First-principles data

At the HSE06 hybrid DFT level, a near-interface O vacancy with incorporated H in the Si4O5N2/Si(001) stack (distance from interface 1 into the amorphous Si4O5N2: 1.5 Å) (remark: one site in one model; shallow levels aren't counted; the passivant doesn't stay bonded at the defect) shows a stable charge with the Fermi level at the VBM of Si of 1 e and a stable charge with the Fermi level at the CBM of Si of -1 e.
According to TASK, interstitial H near the SiO2/Si(110) interface (distance to interface 2 = 3.0 Å, in a-SiO2, CN(O) = 1 at q = +1, CN(Si) = 1 at q = -1) (remark: one site in one model; shallow levels aren't counted; its depth differs with its charge) has a stable charge with the Fermi level at the VBM of Si of 1 e and a stable charge with the Fermi level at the CBM of Si of -1 e.
At the r2SCAN meta-GGA level, a near-interface V_O–F complex for Al-doped HfO2/SiO2 on Si(001) (0.5 Å into the amorphous SiO2 from interface 2, the first interface of SiO2 with HfO2) (remark: one site in one model; shallow levels aren't counted; the passivant doesn't stay bonded at the defect; includes a wider rearrangement of the stack) shows a stable charge with the Fermi level at the VBM of Si of 1 e and a stable charge with the Fermi level at the CBM of Si of -1 e.